{"formula": "diamond cubic Si", "sg": "Fd-3m", "case": "As on Si's site next to Zn on Si's site, charge 0, spin 1/2, about Cs symmetry, nucleus: Si with 1 Zn at 2.34 Å and 3 Si at 2.34 Å, 3.96 Å from the atom with the most spin", "xc": "r2SCAN on HSE06 geometries", "spin-up minus spin-down electron count in the atom's Voronoi cell [electrons]": 0.006}
{"formula": "4H-SiC", "case": "interstitial Ni, 4H polytype, charge +2, spin 1, about C3v symmetry, nucleus: Si with 4 C at 1.79 to 1.98 Å and 1 Ni at 2.15 Å, 2.15 Å from the atom with the most spin, mean of 3 alike", "xc": "hybrid DFT (HSE06)", "spin-up minus spin-down electron count in the atom's Voronoi cell [electrons]": 0.013, "p-projected spin magnetization within the atom's PAW sphere [electrons]": 0.013}
{"formula": "monoclinic HfO₂", "sg": "#14", "case": "complex of Mg on the Hf site and the O vacancy, charge -1, spin 1/2, on the O site with 3 Hf at a mean 2.08 Å, about C1 symmetry, nucleus: Hf with 6 O at 2.03 to 2.23 Å, with the most spin", "xc": "PBEsol on HSE06 geometries", "spin-up minus spin-down electron count in the atom's Voronoi cell [electrons]": 0.319}